Rh$_{4}$Ru$_{5}$ [I4/mmm]
functional: PET-OMat-S (machine-learned potential)
formation energy from the elements: 0.0 eV atom⁻¹

Ba$_{2}$Ir$_{3}$Pt [Cm]
functional: PBEsol
formation energy from the elements: -0.2 eV atom⁻¹

AgAl$_{4}$Co$_{2}$Ir [R$\bar{3}$m]
functional: HSE06
formation energy from the elements: -0.4 eV atom⁻¹

Hg$_{3}$Se$_{4}$Sn [I$\bar{4}$2m]
functional: MACE-MPA-0 (machine-learned potential)
formation energy from the elements: -0.2 eV atom⁻¹

C$_{9}$H$_{8}$BrNTe [P$\bar{1}$]
functional: LDA
remark: doubtful: it includes the strain energy of another functional's geometry
formation energy from the elements: 0.1 eV atom⁻¹

CsMnO$_{6}$Ru [P$\bar{3}$1m]
functional: LDA
remark: doubtful: it includes the strain energy of another functional's geometry
formation energy from the elements: -1.7 eV atom⁻¹

Ge$_{2}$In$_{2}$S$_{7}$ [Fd$\bar{3}$m]
functional: r2SCAN
formation energy from the elements: -0.2 eV atom⁻¹

AlGa3Sn4Te4 [Pm]
functional: rVV10
formation energy from the elements: -0.2 eV atom⁻¹

GaAlNAs [P3m1]
functional: HSE06
remark: doubtful: it includes the strain energy of another functional's geometry
formation energy from the elements: -0.3 eV atom⁻¹

AlMg$_{3}$Sn$_{4}$ [Pmmm]
functional: BEEF-vdW
formation energy from the elements: 0.0 eV atom⁻¹

SiSnZr$_{3}$ [Cmmm]
functional: PBEsol
formation energy from the elements: -0.8 eV atom⁻¹

AlPd$_{7}$ [P$\bar{1}$]
functional: HSE06
remark: doubtful: it includes the strain energy of another functional's geometry
formation energy from the elements: -0.4 eV atom⁻¹